Simulation summary

formula, symmetry, case, method, remark, result
monoclinic CLa₆N₂O₃, C2/m, "neutral La interstitial (Laᵢ), 36-atom supercell", r²SCAN+D3(BJ), -, "near-Fermi-level density of states (DOS, window half-width ≈ 0.4 eV) 0.315 states/eV per atom"
TaRhP, Pnma, -, r²SCAN, -, "near-Fermi-level density of states (DOS, window half-width ≈ 0.4 eV) 0.540 states/eV per atom"
MgHfFe4, F-43m, "Zr substituting for Hf, 1 in 4", r²SCAN, -, "near-Fermi-level density of states (DOS, window half-width ≈ 0.4 eV) 0.779 states/eV per atom; spin polarization ratio near the Fermi energy -49.22 %; total spin magnetic moment of the cell 32.8 Bohr magnetons; highest spin moment of any atom 2.450 Bohr magnetons"
tetragonal In₄SbSe₃, I4/mmm, "neutral Se vacancy (V_Se) (site 1 of 2), 32-atom supercell", HISS, -, "near-Fermi-level density of states (DOS, window half-width ≈ 0.4 eV) 0.247 states/eV per atom"
orthorhombic AlCa₂Ga₃Ni₄, C222, -, r²SCAN, -, "near-Fermi-level density of states (DOS, window half-width ≈ 0.4 eV) 0.554 states/eV per atom"
cubic AgAuCaY, F4̄3m, "Cd replacing Au (Cd_Au), 1/8 substitution", r²SCAN, -, "near-Fermi-level density of states (DOS, window half-width ≈ 0.4 eV) 0.644 states/eV per atom"
monoclinic CNRuV₃, C2, -, r²SCAN, "doubtful: the average over energy may be far from the value at the Fermi level itself, and can even change the other way", "near-Fermi-level density of states (DOS, window half-width ≈ 0.4 eV) 0.629 states/eV per atom"
rhombohedral C₄MoNbTi₆, R3m, -, HSE03, -, "near-Fermi-level density of states (DOS, window half-width ≈ 0.4 eV) 0.548 states/eV per atom"
hexagonal Au₂Nb, P6/mmm, "W replacing Nb (W_Nb), 1/9 substitution", r²SCAN, -, "near-Fermi-level density of states (DOS, window half-width ≈ 0.4 eV) 0.404 states/eV per atom"
monoclinic Al₄IrPt₂, C2/m, -, HSE06, -, "near-Fermi-level density of states (DOS, window half-width ≈ 0.4 eV) 0.118 states/eV per atom"
ZrNb3Fe4P4, Pm, -, PBEsol, -, "near-Fermi-level density of states (DOS, window half-width ≈ 0.4 eV) 0.574 states/eV per atom; polycrystalline shear modulus in the Voigt-Reuss-Hill approximation 144.9 GPa; VRH-averaged elastic modulus E 365.9 GPa; Γ-point frequency of the computational cell's topmost phonon branch 442.4 cm^-1; formation energy referenced to the Pnma phases of ZrFeP and NbFeP 1.565 meV per atom; Poisson's ratio νH in the Hill approximation 0.262"
Ti3WSi4, Pmmm, -, r²SCAN, -, "near-Fermi-level density of states (DOS, window half-width ≈ 0.4 eV) 0.532 states/eV per atom"
tetragonal CuMg₂Sc₂, I4/mmm, "neutral Mg interstitial (Mgᵢ), 25-atom supercell", SCAN+rVV10, "doubtful: the average over energy may be far from the value at the Fermi level itself, and can even change the other way", "near-Fermi-level density of states (DOS, window half-width ≈ 0.4 eV) 0.739 states/eV per atom"
trigonal As₂Cu₂Y, P3̄m1, -, MVS, -, "near-Fermi-level density of states (DOS, window half-width ≈ 0.4 eV) 0.452 states/eV per atom"
monoclinic Ag₆SrZn₆, C2/m, "neutral Ag interstitial (Agᵢ), 26-atom supercell", r²SCAN+SOC, -, "near-Fermi-level density of states (DOS, window half-width ≈ 0.4 eV) 0.294 states/eV per atom"
Pd2P, P31m, -, r²SCAN, -, "near-Fermi-level density of states (DOS, window half-width ≈ 0.4 eV) 0.500 states/eV per atom"